First-principles data

Compound & Case & Method & Remark & Free-surface segregation energy from a substitutional site in bulk Mo (negative if bound) (solute at its most stable site on either fracture surface) [eV] \\
\hline
Hf at the Σ3 (111)[1-10] symmetric tilt grain boundary of bcc Mo & one solute atom per 0.69 nm² & r2SCAN & not checked against measurements & -0.58 \\